compound	case	theory	remark	result
outward N diffusion at Rh(100)	5.2 N/nm² adlayer (3/cell), weakest-bound atom, 2.15–4.3 Å deep → subsurface ≤ 2.15 Å deep, most stable site of each range, rest on the surface	rev-vdW-DF2 + harmonic transition-state theory	not checked against measurements	base-10 logarithm of the rate constant in s⁻¹ at 200 °C 0.1; base-10 logarithm of the rate constant in s⁻¹ at 300 °C 2.3; base-10 logarithm of the rate constant in s⁻¹ at 400 °C 3.9
a-GeSe₂	reaction Se-Se + CH3OH → Se-OCH3 + H-Se of one molecule with one Se-Se bond, at one 2.31 Å bond picked for a low product, with the attacked Se bonded to 1 Se and 1 Ge, and the leaving Se to 1 Se and 1 Ge at an angle of 108° to the bond	transition-state theory on r2SCAN+rVV10	not checked against measurements; a learned potential made the glass; may be several orders of magnitude too high; the highest of 2 saddles; no tunnelling or back reaction	log10 rate coefficient (s⁻¹, molecule already at the bond, 25 °C) -28.1; log10 of the rate in s⁻¹, normalized per bond, at the equilibrium gas loading for 1 bar and 25 °C -28.5
inward diffusion of O at the W(100) surface	1.2 O atoms/nm², from its most stable site up to 2.15 Å deep to that 2.15 to 4.3 Å deep	BEEF-vdW + harmonic transition-state theory on rescaled rev-vdW-DF2 geometries and vibrations	the same calculation in rev-vdW-DF2 missed its lab check	base-10 logarithm of the rate constant in s⁻¹ at 200 °C 7.1; base-10 logarithm of the rate constant in s⁻¹ at 300 °C 8.0; base-10 logarithm of the rate constant in s⁻¹ at 400 °C 8.7
outward diffusion of O at the Si-terminated MnP-type RhSi(011) surface	in the b < a < c setting, the most weakly bound of 4 O adatoms per cell (5.1 nm⁻²), from its most stable site up to 2.15 Å beneath the surface to its most stable site on the surface, the others remaining adsorbed	BEEF-vdW + harmonic transition-state theory on rescaled rev-vdW-DF2 geometries and vibrations	not checked against measurements; the saddle leads to a state with a displaced host atom	base-10 logarithm of the rate constant in s⁻¹ at 200 °C 7.0; base-10 logarithm of the rate constant in s⁻¹ at 300 °C 8.0; base-10 logarithm of the rate constant in s⁻¹ at 400 °C 8.7
a-SiCN:H (21 at.% H, Si₄₆N₃₂C₂₆H₂₈)	reaction Si-C + H2 → Si-H + H-C of one molecule with one Si-C bond, one 2.03 Å bond chosen for a low-energy saddle point, first shell 2 N + 2 C around the attacked Si and 4 Si around the leaving C, whose remaining bonds make angles of 112°, 121° and 131° with that bond	transition-state theory on r2SCAN+rVV10	not checked against measurements; the glass is a bond-switching model; other bonds change too; this glass's gap and easiest reactions may be those of defects; no tunnelling or back reaction	log10 rate coefficient (s⁻¹, molecule already at the bond, 400 °C) 2.1; log10 of the rate in s⁻¹, normalized per bond, at the equilibrium gas loading for 1 bar and 400 °C -4.3; log10 rate coefficient (s⁻¹, molecule already at the bond, 900 °C) 6.1; log10 of the rate in s⁻¹, normalized per bond, at the equilibrium gas loading for 1 bar and 900 °C 0.3
a-WO₃	reaction W-O + H2 → W-H + H-O of one molecule with one W-O bond, one representative site, d(W–O) = 1.83 Å, ∠W–O–W = 112°, attacked W bound to 6 O, leaving O to 2 W	transition-state theory on r2SCAN+rVV10	not checked against measurements; a learned potential made the glass; its cells are open ones, with large voids; may be several orders of magnitude too high; the search is unsure in glasses with a metal; reducing the cations instead may be far more favourable; the attacked bond doesn't fully break; no tunnelling or back reaction	log10 rate coefficient (s⁻¹, molecule already at the bond, 25 °C) -20.1; log10 of the rate in s⁻¹, normalized per bond, at the equilibrium gas loading for 1 bar and 25 °C -22.3
N out-diffusion at the stepped Ru(101̄5) surface	1.0 N atoms/nm², from the most stable subsurface site within 2.15 Å of the surface to the most stable surface site	BEEF-vdW + harmonic transition-state theory on rescaled rev-vdW-DF2 geometries and vibrations	the same calculation in rev-vdW-DF2 missed its lab check; almost no barrier, so only a formal rate	base-10 logarithm of the rate constant in s⁻¹ at 200 °C 12.8; base-10 logarithm of the rate constant in s⁻¹ at 300 °C 12.9; base-10 logarithm of the rate constant in s⁻¹ at 400 °C 12.9
F ingress at the Si-terminated (101̄2) face of TaSi₂	weakest-bound atom of a 9.8 atoms/nm² F adlayer (10 per supercell), from its preferred adsorption site to its preferred subsurface site in the top 2.15 Å, others still adsorbed	rev-vdW-DF2 + harmonic transition-state theory	not checked against measurements; the layer reconstructs the surface, and other reconstructions may be lower; metastable, as a structure with a displaced host atom lies lower; a lower minimum on the outer side makes the barrier from there higher; the saddle leads to a state with another adatom moved	base-10 logarithm of the rate constant in s⁻¹ at 200 °C -21.0; base-10 logarithm of the rate constant in s⁻¹ at 300 °C -15.1; base-10 logarithm of the rate constant in s⁻¹ at 400 °C -11.0